DFT results

* MgIrZn2 (Fm-3m): r2SCAN mean atomic volume 14 Å^3/atom